Calculated properties

According to r2SCAN meta-GGA, W (tungsten) (Im-3m) (under uniaxial tension along [111], all other stress components relaxed) has a small-strain Young's modulus of 408 GPa.

According to r2SCAN meta-GGA, Al2O3 (R-3c) (corundum-type structure, in tension along [10-1-1], other stresses relaxed) has a small-strain Young's modulus of 386 GPa.

At the r2SCAN meta-GGA level, TaN (tantalum nitride) (P-6m2) (WC structure, under uniaxial tensile stress along [10-11]) shows a small-strain Young's modulus of 591 GPa.

According to r2SCAN meta-GGA, Cu (copper) (Fm-3m) (under uniaxial tension along [111], all other stress components relaxed) has a small-strain Young's modulus of 232 GPa.

At the r2SCAN meta-GGA level, LiNbO3 (lithium niobate) (R3c) (LiNbO3 structure, under uniaxial tensile stress along [2-1-13]) shows a small-strain Young's modulus of 185 GPa.

According to r2SCAN meta-GGA, GaP (gallium phosphide) (F-43m) (under uniaxial tension along [110], all other stress components relaxed) has a small-strain Young's modulus of 149 GPa.

According to r2SCAN meta-GGA, Ga2O3 (C2/m) (β-gallia-type structure, axes b < c < a, β = 104°, in compression along [100], other stresses relaxed) has a small-strain Young's modulus of 166 GPa.

At the r2SCAN meta-GGA level, TiN (titanium nitride) (Fm-3m) ([100] compression with full transverse and shear relaxation) shows a small-strain Young's modulus of 585 GPa.

At the r2SCAN meta-GGA level, Si (silicon) (Fd-3m) (under uniaxial tension along [211], all other stress components relaxed) shows a small-strain Young's modulus of 175 GPa.

According to r2SCAN meta-GGA, RuAl (ruthenium aluminide) (Pm-3m) ([111] compression with full transverse and shear relaxation) has a small-strain Young's modulus of 335 GPa.